Relaxed structures from a DFT study of Sc on Si's site next to interstitial C in SiC (P63mc)

They can include metastable forms and reference structures, such as a clean host or a free molecule. Learned potentials proposed many of the starting structures, and made any amorphous part.

A periodic cell (C201ScSi199, charge -1), relaxed in HSE06:
401
Lattice="15.3638 0 0 -7.6819 13.3055 0 0 0 20.1123" pbc="T T T"
Si 12.287 0.001 0
Si 10.752 2.66 0.001
Si 13.824 2.66 -0.001
Si -0.004 5.321 -0.001
Si 3.067 5.32 -0.002
Si 6.142 5.318 0.005
Si 9.217 5.319 0
Si 12.288 5.32 -0.001
Si 1.532 7.98 -0.002
Si 4.605 7.981 0.003
Si 7.678 7.98 0.001
Si 3.067 10.644 0.005
Si 6.141 10.643 0.001
Si 9.215 10.643 -0.001
Si -1.543 13.302 0.045
C 3.033 0.009 1.84
C -3.085 10.606 1.84
C 9.234 0.006 1.862
C 12.288 0.001 1.882
C 15.35 0 1.876
C 1.527 2.661 1.88
C 4.582 2.674 1.853
C 7.695 2.672 1.862
C 10.752 2.66 1.886
C 13.822 2.661 1.884
C -0.005 5.32 1.883
C 3.064 5.323 1.881
C 6.141 5.318 1.89
C 9.217 5.32 1.882
C 12.288 5.319 1.884
C -1.542 7.976 1.88
C 1.532 7.976 1.881
C 4.603 7.98 1.887
C 7.676 7.979 1.884
C 10.748 7.972 1.876
C -0.003 10.615 1.853
C 3.066 10.643 1.89
C 6.138 10.642 1.884
C 9.21 10.64 1.882
C -1.55 13.298 1.966
Si -0.007 1.771 2.512
Si 3.066 1.768 2.503
Si 9.212 1.771 2.517
Si 12.287 1.773 2.516
Si 6.136 1.851 2.499
Si -1.54 4.433 2.514
Si 1.531 4.433 2.513
Si 4.597 4.436 2.52
Si 7.684 4.436 2.527
Si 10.751 4.433 2.516
Si -3.079 7.093 2.512
Si -0.005 7.093 2.513
Si 3.065 7.092 2.515
Si 6.14 7.092 2.517
Si 9.214 7.091 2.512
Si -4.62 9.742 2.513
Si 1.531 9.747 2.52
Si -1.545 9.755 2.503
Si 4.602 9.755 2.517
Si 7.674 9.753 2.513
Si -6.164 12.417 2.513
Si -3.171 12.362 2.477
Si 0.061 12.372 2.499
Si 3.074 12.421 2.527
Si 6.138 12.418 2.512
C 6.134 2.067 4.306
C -3.384 12.239 4.258
C 0.247 12.263 4.306
C -0.009 1.774 4.405
C 3.067 1.763 4.399
C 9.215 1.773 4.412
C 12.293 1.776 4.41
C -1.539 4.434 4.407
C 1.529 4.433 4.406
C 10.757 4.436 4.41
C 4.574 4.474 4.411
C 7.708 4.468 4.415
C -3.078 7.09 4.405
C -0.006 7.091 4.406
C 3.067 7.093 4.406
C 6.138 7.094 4.408
C 9.209 7.09 4.401
C -4.652 9.693 4.399
C 1.552 9.708 4.411
C 7.664 9.748 4.402
C -1.549 9.759 4.399
C 4.603 9.752 4.408
C -6.223 12.414 4.399
C 3.114 12.425 4.415
C 6.135 12.414 4.401
Sc -1.574 13.284 4.672
Si 12.305 -0.001 5.028
Si -1.537 2.663 5.027
Si 1.536 2.654 5.021
Si 4.599 2.696 5.012
Si 7.68 2.681 5.036
Si 10.753 2.66 5.03
Si -3.072 5.321 5.027
Si -0.004 5.32 5.025
Si 3.059 5.334 5.028
Si 6.144 5.317 5.023
Si 9.224 5.335 5.028
Si -1.543 7.987 5.021
Si 1.539 7.966 5.028
Si 4.603 7.98 5.025
Si 7.674 7.977 5.022
Si 10.736 7.958 5.025
Si -3.136 10.616 5.004
Si 0.025 10.619 5.012
Si 3.067 10.646 5.023
Si 6.136 10.641 5.022
Si 9.201 10.635 5.013
Si -4.666 13.266 5.004
Si 1.552 13.294 5.036
Si 7.651 13.302 5.025
C 6.868 0.417 6.577
C -1.971 13.055 6.78
C 9.368 0.003 6.939
C 12.34 0.002 6.918
C 4.618 2.64 6.916
C -1.524 2.666 6.918
C 1.537 2.659 6.913
C 10.781 2.677 6.925
C 7.759 2.79 6.938
C -3.063 5.331 6.918
C 0.004 5.325 6.915
C 3.07 5.321 6.918
C 6.143 5.319 6.917
C 9.244 5.365 6.918
C -1.538 7.986 6.913
C 1.534 7.982 6.918
C 4.604 7.981 6.914
C 7.673 7.979 6.912
C 10.742 7.968 6.915
C -3.139 10.573 6.906
C 3.068 10.645 6.917
C 6.137 10.64 6.912
C 9.194 10.631 6.906
C -0.014 10.663 6.916
C -4.705 13.285 6.906
C 7.662 13.303 6.915
Si 1.497 0.882 7.54
Si 4.481 0.86 7.543
Si 13.844 0.892 7.549
Si 3.079 3.543 7.54
Si 0.009 3.553 7.541
Si 12.312 3.561 7.545
Si -1.528 6.215 7.541
Si 1.538 6.21 7.546
Si 4.609 6.207 7.54
Si 7.684 6.21 7.541
Si 10.767 6.222 7.548
Si -3.097 8.839 7.54
Si -0.001 8.879 7.54
Si 3.071 8.872 7.54
Si 6.14 8.868 7.538
Si 9.21 8.863 7.537
Si -1.624 11.434 7.543
Si -4.64 11.514 7.534
Si 4.61 11.533 7.541
Si 7.671 11.528 7.537
Si 10.848 0.897 7.556
Si 6.16 3.547 7.555
Si 9.273 3.625 7.556
Si 1.542 11.545 7.555
Si 8.031 1.089 7.66
C 1.534 0.89 9.437
C 4.602 0.894 9.43
C 13.838 0.893 9.442
C 6.154 3.548 9.449
C 0.007 3.553 9.436
C 3.076 3.55 9.436
C 12.306 3.557 9.44
C -1.529 6.214 9.436
C 1.54 6.212 9.439
C 4.612 6.21 9.436
C 7.687 6.21 9.438
C 10.764 6.216 9.442
C -3.072 8.867 9.437
C 0.003 8.873 9.436
C 3.075 8.873 9.436
C 6.146 8.871 9.434
C 9.219 8.87 9.434
C -4.612 11.53 9.433
C -1.534 11.522 9.43
C 1.54 11.54 9.449
C 4.612 11.536 9.438
C 7.681 11.532 9.434
C 7.736 0.919 9.485
C 10.783 0.899 9.451
C 9.242 3.567 9.451
Si 6.157 0.007 10.016
Si 0.005 0 10.059
Si 3.071 -0.001 10.055
Si 9.253 0.003 10.087
Si 12.308 0.003 10.066
Si -1.526 2.666 10.059
Si 1.54 2.663 10.055
Si 4.612 2.664 10.057
Si 7.702 2.69 10.087
Si 10.774 2.673 10.067
Si -3.064 5.329 10.059
Si 0.005 5.325 10.056
Si 3.076 5.323 10.055
Si 6.149 5.325 10.058
Si 9.229 5.336 10.066
Si -4.607 7.988 10.059
Si -1.533 7.987 10.055
Si 1.539 7.986 10.055
Si 4.611 7.985 10.054
Si 7.683 7.985 10.054
Si -6.146 10.644 10.053
Si -3.075 10.644 10.055
Si 0.003 10.646 10.057
Si 3.077 10.647 10.058
Si 6.147 10.645 10.054
C 0.004 0 11.945
C 3.076 0.001 11.941
C 6.156 0.006 11.92
C -1.531 2.664 11.945
C 1.54 2.663 11.942
C 4.613 2.664 11.944
C -3.068 5.326 11.945
C 0.003 5.325 11.943
C 3.076 5.324 11.942
C 6.149 5.326 11.946
C -4.607 7.988 11.945
C -1.533 7.987 11.942
C 1.539 7.986 11.942
C 4.611 7.985 11.942
C 7.683 7.986 11.943
C -6.144 10.646 11.942
C -3.071 10.647 11.941
C 0.004 10.647 11.944
C 3.077 10.646 11.946
C 6.148 10.645 11.943
C 9.235 0.002 11.963
C 12.3 0 11.951
C 7.692 2.675 11.963
C 10.764 2.667 11.952
C 9.223 5.33 11.951
Si 0.005 1.775 12.571
Si 3.077 1.776 12.569
Si 6.151 1.777 12.568
Si 9.228 1.78 12.582
Si 12.299 1.776 12.576
Si -1.532 4.438 12.572
Si 1.54 4.437 12.569
Si 4.612 4.437 12.572
Si 7.686 4.446 12.583
Si 10.76 4.441 12.576
Si -3.07 7.1 12.571
Si 0.003 7.099 12.57
Si 3.075 7.098 12.57
Si 6.147 7.099 12.572
Si 9.22 7.103 12.574
Si -4.607 9.762 12.571
Si -1.533 9.761 12.569
Si 1.539 9.76 12.572
Si 4.612 9.758 12.572
Si 7.684 9.759 12.571
Si -6.141 12.419 12.571
Si -3.064 12.424 12.561
Si 0.005 12.423 12.568
Si 3.083 12.417 12.583
Si 6.152 12.418 12.574
C 0.001 1.774 14.461
C 3.074 1.775 14.46
C 6.148 1.774 14.461
C 9.222 1.777 14.469
C 12.294 1.775 14.466
C -1.535 4.437 14.463
C 1.538 4.437 14.46
C 4.611 4.436 14.463
C 7.683 4.439 14.471
C 10.756 4.438 14.466
C -3.072 7.098 14.461
C 0.002 7.097 14.46
C 3.074 7.098 14.461
C 6.146 7.098 14.464
C 9.218 7.1 14.464
C -4.608 9.76 14.462
C -1.535 9.759 14.46
C 1.538 9.759 14.464
C 4.611 9.757 14.464
C 7.682 9.758 14.462
C -6.143 12.419 14.462
C -3.068 12.421 14.456
C 0.001 12.421 14.461
C 3.077 12.418 14.471
C 6.148 12.417 14.464
Si 0.001 0 15.083
Si 3.076 0.001 15.081
Si 6.147 0.002 15.083
Si 9.219 0.001 15.087
Si 12.295 0 15.087
Si -1.534 2.662 15.084
Si 1.537 2.663 15.08
Si 4.611 2.661 15.084
Si 7.683 2.662 15.087
Si 10.758 2.664 15.086
Si -3.071 5.324 15.084
Si 0.002 5.324 15.083
Si 3.074 5.324 15.082
Si 6.145 5.325 15.087
Si 9.219 5.326 15.087
Si -4.609 7.985 15.082
Si -1.535 7.984 15.08
Si 1.538 7.984 15.082
Si 4.609 7.984 15.085
Si 7.682 7.985 15.086
Si -6.145 10.645 15.083
Si -3.07 10.647 15.081
Si 0 10.646 15.084
Si 3.075 10.644 15.087
Si 6.146 10.644 15.086
C 3.073 0.001 16.966
C 6.145 0 16.967
C 9.216 0.001 16.972
C 12.291 -0.001 16.969
C 15.361 -0.001 16.965
C -1.537 2.662 16.968
C 1.534 2.663 16.962
C 4.608 2.66 16.969
C 7.681 2.659 16.972
C 10.756 2.662 16.967
C -3.073 5.322 16.968
C -0.001 5.322 16.967
C 3.072 5.323 16.966
C 6.144 5.323 16.97
C 9.217 5.323 16.969
C -1.537 7.981 16.962
C 1.537 7.983 16.966
C 4.608 7.983 16.97
C 7.68 7.983 16.97
C 10.752 7.982 16.965
C -3.073 10.645 16.966
C -0.002 10.645 16.969
C 3.072 10.643 16.97
C 6.144 10.643 16.97
C 9.215 10.643 16.966
Si 1.532 0.889 17.59
Si 4.611 0.884 17.603
Si 7.676 0.884 17.607
Si 10.755 0.888 17.597
Si 13.826 0.887 17.598
Si -0.001 3.548 17.597
Si 3.069 3.549 17.593
Si 6.144 3.549 17.599
Si 9.219 3.548 17.597
Si 12.291 3.548 17.599
Si -1.537 6.208 17.597
Si 1.535 6.209 17.597
Si 4.607 6.209 17.601
Si 7.68 6.208 17.601
Si 10.754 6.208 17.598
Si -3.074 8.866 17.59
Si -0.002 8.867 17.593
Si 3.071 8.87 17.601
Si 6.143 8.87 17.601
Si 9.217 8.87 17.598
Si -4.612 11.53 17.594
Si -1.538 11.535 17.603
Si 1.536 11.53 17.599
Si 4.607 11.531 17.601
Si 7.68 11.531 17.598
C 1.524 0.891 19.472
C 4.608 0.883 19.495
C 7.673 0.882 19.5
C 10.755 0.889 19.482
C 13.822 0.887 19.486
C -0.005 3.548 19.486
C 6.142 3.548 19.486
C 9.22 3.548 19.482
C 12.289 3.547 19.489
C 3.062 3.55 19.477
C -1.539 6.205 19.486
C 1.532 6.207 19.486
C 4.606 6.207 19.491
C 7.678 6.207 19.491
C 10.752 6.205 19.485
C -3.076 8.858 19.472
C -0.004 8.861 19.477
C 3.069 8.869 19.491
C 6.141 8.868 19.491
C 9.214 8.867 19.487
C -4.616 11.528 19.479
C -1.541 11.533 19.495
C 1.534 11.529 19.486
C 4.605 11.531 19.491
C 7.677 11.53 19.487
Si 3.055 0.003 20.092
Si 9.221 0.002 20.106
Si 15.357 0.001 20.107
Si 1.53 2.661 20.107
Si 4.596 2.665 20.1
Si 7.685 2.663 20.106
Si -1.54 7.979 20.107
Si 10.752 7.978 20.107
Si -3.079 10.628 20.092
Si -0.004 10.632 20.1

A periodic cell (C201ScSi199, charge +1), relaxed in DD-r2SCAN (15.1% exact exchange):
401
Lattice="15.3472 0 0 -7.6736 13.291 0 0 0 20.0951" pbc="T T T"
Si 6.139 0 0.045
C 3.037 0.005 1.864
C 9.243 0.009 1.859
C 12.287 0.004 1.874
C 15.338 0.003 1.874
C -1.534 2.661 1.88
C 1.531 2.66 1.88
C 4.581 2.681 1.86
C 7.699 2.684 1.859
C 10.748 2.662 1.88
C -3.067 5.316 1.88
C -0.002 5.316 1.88
C 3.062 5.321 1.877
C 6.137 5.318 1.884
C 9.216 5.323 1.874
C -1.536 7.971 1.88
C 1.535 7.966 1.877
C 4.602 7.974 1.882
C 7.672 7.973 1.881
C 10.741 7.966 1.874
C -3.081 10.603 1.864
C 0.008 10.601 1.86
C 3.07 10.631 1.884
C 6.136 10.632 1.881
C 9.203 10.63 1.883
C 6.14 0.001 2.014
Si -0.004 1.773 2.508
Si 3.061 1.775 2.504
Si 9.217 1.778 2.504
Si 12.282 1.774 2.508
Si 6.141 1.903 2.486
Si -1.535 4.431 2.509
Si 1.531 4.432 2.509
Si 4.591 4.45 2.513
Si 10.747 4.434 2.508
Si 7.686 4.454 2.51
Si -3.071 7.085 2.508
Si 0 7.085 2.509
Si 3.067 7.087 2.509
Si 6.137 7.091 2.511
Si 9.208 7.089 2.506
Si -4.62 9.725 2.51
Si -1.537 9.739 2.504
Si 1.545 9.727 2.513
Si 4.605 9.744 2.511
Si 7.667 9.743 2.509
Si -3.179 12.342 2.497
Si 0.115 12.342 2.486
Si -6.166 12.402 2.51
Si 3.096 12.405 2.51
Si 6.139 12.405 2.506
C 6.144 2.072 4.336
C 0.262 12.26 4.336
Sc 6.148 0.006 4.375
C -0.004 1.773 4.401
C 3.069 1.768 4.399
C 9.211 1.774 4.401
C 12.284 1.775 4.401
C -1.534 4.431 4.401
C 1.53 4.432 4.401
C 10.748 4.435 4.401
C 4.574 4.475 4.405
C 7.706 4.488 4.397
C -3.071 7.085 4.401
C -0.002 7.084 4.401
C 3.068 7.088 4.4
C 6.135 7.093 4.401
C 9.204 7.092 4.395
C -4.64 9.695 4.398
C -1.539 9.748 4.399
C 1.558 9.698 4.405
C 4.606 9.742 4.401
C 7.662 9.74 4.399
C -3.315 12.264 4.361
C -6.202 12.401 4.398
C 3.135 12.405 4.397
C 6.139 12.4 4.395
Si 12.307 0.002 5.02
Si 15.32 -0.001 5.02
Si -1.533 2.663 5.022
Si 1.529 2.66 5.018
Si 4.586 2.71 5.009
Si 7.7 2.731 5.008
Si 10.753 2.664 5.02
Si -3.065 5.316 5.022
Si -0.003 5.315 5.021
Si 3.055 5.334 5.022
Si 6.138 5.326 5.016
Si 9.224 5.342 5.02
Si -1.537 7.969 5.018
Si 1.542 7.954 5.022
Si 4.601 7.973 5.02
Si 7.669 7.973 5.018
Si 10.729 7.952 5.02
Si -3.121 10.579 5.01
Si 0.036 10.592 5.009
Si 3.077 10.628 5.016
Si 6.134 10.63 5.018
Si 9.19 10.623 5.014
Si -4.677 13.274 5.01
Si 1.611 13.278 5.008
C 6.697 0.322 6.518
C 9.326 0 6.906
C 12.313 -0.001 6.907
C -1.528 2.661 6.909
C 1.53 2.659 6.908
C 4.6 2.654 6.908
C 10.762 2.67 6.911
C 7.732 2.761 6.906
C -3.064 5.321 6.909
C 0.002 5.318 6.908
C 3.065 5.321 6.909
C 6.136 5.314 6.906
C 9.225 5.348 6.907
C -1.537 7.97 6.908
C 1.536 7.969 6.909
C 4.6 7.973 6.906
C 7.665 7.971 6.905
C 10.726 7.955 6.907
C -3.131 10.555 6.903
C -0.006 10.632 6.908
C 3.065 10.632 6.906
C 6.131 10.628 6.905
C 9.186 10.62 6.904
C -4.703 13.277 6.903
C 7.648 13.287 6.907
C -1.963 13.044 7.03
Si 1.472 0.888 7.541
Si 10.825 0.896 7.546
Si 13.818 0.89 7.543
Si -0.001 3.55 7.538
Si 3.055 3.561 7.539
Si 6.147 3.553 7.547
Si 9.258 3.611 7.546
Si 12.294 3.554 7.539
Si -1.53 6.199 7.538
Si 1.532 6.201 7.543
Si 4.602 6.204 7.536
Si 7.673 6.205 7.536
Si 10.749 6.206 7.543
Si -3.099 8.806 7.541
Si 0.007 8.84 7.539
Si 9.196 8.85 7.536
Si 3.07 8.859 7.536
Si 6.133 8.858 7.534
Si -4.644 11.496 7.541
Si 1.546 11.522 7.547
Si 4.606 11.518 7.536
Si 7.658 11.514 7.536
Si 4.369 0.948 7.593
Si 7.987 1.067 7.562
Si -1.599 11.285 7.593
C 1.524 0.887 9.431
C 4.581 0.891 9.436
C 7.697 0.9 9.397
C 10.759 0.892 9.433
C 13.814 0.889 9.432
C 0.001 3.547 9.428
C 3.066 3.547 9.428
C 6.14 3.543 9.432
C 12.285 3.549 9.429
C 9.221 3.555 9.433
C -1.532 6.203 9.428
C 1.534 6.203 9.431
C 4.604 6.202 9.427
C 7.674 6.201 9.427
C 10.746 6.203 9.432
C -3.075 8.851 9.431
C 0 8.857 9.428
C 3.068 8.861 9.427
C 6.137 8.86 9.425
C 9.205 8.857 9.427
C -4.612 11.515 9.43
C -1.542 11.497 9.436
C 1.534 11.521 9.432
C 4.603 11.52 9.427
C 7.669 11.518 9.427
Si 6.143 0.003 10.018
Si 4.604 7.975 10.049
Si 7.67 7.974 10.05
Si 6.136 10.63 10.05
Si 12.287 -0.001 10.057
Si -1.531 2.661 10.053
Si 1.53 2.66 10.054
Si 4.6 2.675 10.061
Si 7.682 2.677 10.056
Si 10.755 2.666 10.057
Si -3.066 5.319 10.053
Si 0.001 5.317 10.052
Si 3.068 5.32 10.052
Si 6.139 5.322 10.052
Si 9.212 5.325 10.057
Si -1.536 7.97 10.054
Si 1.538 7.972 10.052
Si 10.737 7.97 10.056
Si -3.091 10.617 10.065
Si 0.012 10.621 10.061
Si 3.074 10.63 10.052
Si 9.197 10.627 10.053
Si -4.629 13.281 10.065
Si 1.555 13.289 10.056
Si 7.667 13.288 10.056
C 3.066 -0.001 11.937
C 6.143 0.003 11.904
C 9.211 0.003 11.931
C 12.28 -0.001 11.936
C -1.533 2.659 11.934
C 1.535 2.658 11.934
C 4.604 2.658 11.935
C 7.677 2.659 11.931
C 10.746 2.66 11.936
C -3.068 5.318 11.934
C 0 5.317 11.933
C 3.07 5.316 11.933
C 6.139 5.316 11.933
C 9.208 5.319 11.936
C -1.535 7.975 11.934
C 1.535 7.975 11.933
C 4.603 7.974 11.932
C 7.672 7.974 11.932
C 10.741 7.975 11.936
C -3.072 10.631 11.937
C 0 10.633 11.935
C 3.069 10.633 11.933
C 6.137 10.632 11.932
C 9.206 10.632 11.934
C 7.673 13.289 11.936
Si -0.001 1.772 12.564
Si 3.067 1.773 12.565
Si 6.141 1.773 12.557
Si 9.213 1.775 12.564
Si 12.281 1.773 12.564
Si -1.534 4.431 12.563
Si 1.534 4.431 12.563
Si 4.604 4.433 12.565
Si 7.674 4.434 12.564
Si 10.745 4.433 12.564
Si -3.07 7.089 12.564
Si 0 7.088 12.563
Si 3.07 7.089 12.562
Si 6.138 7.089 12.563
Si 9.206 7.09 12.565
Si -4.609 9.745 12.568
Si -1.535 9.744 12.565
Si 1.537 9.746 12.565
Si 4.604 9.746 12.563
Si 7.67 9.745 12.563
Si -6.143 12.402 12.568
Si -3.068 12.406 12.557
Si 0.002 12.407 12.557
Si 3.072 12.404 12.564
Si 6.139 12.402 12.565
C 6.14 1.77 14.447
C 1.535 4.431 14.45
C 0 7.089 14.45
C 3.069 7.089 14.45
C -3.066 12.407 14.446
C -0.002 12.407 14.447
C 0 1.772 14.45
C 3.07 1.772 14.451
C 9.209 1.773 14.45
C 12.279 1.772 14.45
C -1.535 4.431 14.45
C 4.604 4.429 14.452
C 7.673 4.429 14.452
C 10.743 4.432 14.45
C -3.07 7.089 14.45
C 6.138 7.088 14.45
C 9.207 7.09 14.451
C -4.604 9.748 14.454
C -1.535 9.747 14.451
C 1.533 9.748 14.452
C 4.603 9.747 14.45
C 7.673 9.747 14.451
C -6.138 12.405 14.454
C 3.068 12.406 14.452
C 6.139 12.404 14.451
Si -0.001 0 15.072
Si 3.071 0.001 15.073
Si 6.14 0.001 15.073
Si 9.207 0.002 15.073
Si 12.278 0 15.071
Si -1.534 2.659 15.071
Si 1.533 2.659 15.07
Si 4.604 2.657 15.073
Si 7.674 2.657 15.073
Si 10.745 2.66 15.07
Si -3.069 5.317 15.071
Si 0 5.317 15.071
Si 3.069 5.317 15.071
Si 6.139 5.317 15.072
Si 9.208 5.317 15.071
Si -4.605 7.975 15.072
Si -1.535 7.974 15.07
Si 1.535 7.974 15.071
Si 4.604 7.975 15.072
Si 7.672 7.975 15.073
Si -3.068 10.634 15.073
Si -0.002 10.634 15.073
Si 3.069 10.633 15.072
Si 6.138 10.632 15.073
Si 9.207 10.632 15.074
C 10.745 2.659 16.95
C 0 0 16.953
C 3.072 0.001 16.958
C 6.139 0 16.959
C 9.206 0.002 16.958
C 12.278 0 16.952
C -1.535 2.659 16.952
C 1.534 2.659 16.951
C 4.605 2.655 16.958
C 7.673 2.656 16.958
C -3.069 5.317 16.952
C 0 5.317 16.952
C 3.069 5.317 16.952
C 6.139 5.317 16.954
C 9.208 5.317 16.952
C -4.605 7.975 16.953
C -1.535 7.974 16.951
C 1.535 7.975 16.952
C 4.604 7.975 16.955
C 7.673 7.975 16.955
C -6.14 10.632 16.955
C -3.068 10.635 16.958
C -0.003 10.635 16.958
C 3.069 10.633 16.954
C 6.138 10.632 16.955
Si 1.532 0.888 17.578
Si 4.608 0.884 17.592
Si 7.67 0.884 17.591
Si 10.746 0.889 17.577
Si 13.812 0.887 17.579
Si -0.001 3.545 17.58
Si 3.066 3.546 17.578
Si 6.139 3.546 17.582
Si 9.212 3.546 17.577
Si 12.279 3.545 17.58
Si -1.535 6.202 17.58
Si 1.534 6.202 17.58
Si 4.604 6.203 17.582
Si 7.673 6.203 17.582
Si 10.744 6.202 17.579
Si -3.069 8.858 17.578
Si -0.001 8.858 17.578
Si 3.069 8.86 17.582
Si 6.138 8.86 17.583
Si 9.207 8.86 17.582
Si -4.607 11.518 17.582
Si -1.535 11.524 17.592
Si 1.536 11.518 17.582
Si 4.604 11.519 17.582
Si 7.672 11.519 17.582
C 1.53 0.889 19.465
C 4.609 0.883 19.495
C 7.669 0.884 19.494
C 10.749 0.891 19.463
C 13.813 0.889 19.467
C -0.001 3.545 19.47
C 3.063 3.547 19.464
C 6.139 3.546 19.47
C 9.215 3.547 19.463
C 12.28 3.546 19.47
C -1.535 6.201 19.47
C 1.533 6.202 19.468
C 4.603 6.202 19.472
C 7.673 6.202 19.472
C 10.745 6.202 19.467
C -3.069 8.855 19.465
C -0.001 8.855 19.464
C 3.068 8.86 19.472
C 6.138 8.86 19.473
C 9.207 8.86 19.472
C -4.607 11.518 19.471
C -1.536 11.525 19.495
C 1.536 11.518 19.47
C 4.603 11.52 19.472
C 7.672 11.519 19.472
Si 3.057 0.001 20.083
Si 9.222 0.003 20.08
Si 12.281 0.002 20.087
Si 15.343 0.002 20.087
Si -1.535 2.659 20.09
Si 1.531 2.66 20.089
Si 4.595 2.668 20.08
Si 7.683 2.669 20.08
Si 10.747 2.661 20.088
Si -3.069 5.317 20.09
Si -0.001 5.316 20.09
Si 3.066 5.318 20.089
Si 6.138 5.318 20.093
Si 9.212 5.319 20.087
Si -1.535 7.971 20.089
Si 1.534 7.971 20.089
Si 4.603 7.974 20.093
Si 7.672 7.974 20.092
Si 10.742 7.971 20.087
Si -3.075 10.622 20.083
Si 0.004 10.621 20.08
Si 3.07 10.632 20.093
Si 6.137 10.632 20.092
Si 9.205 10.631 20.092
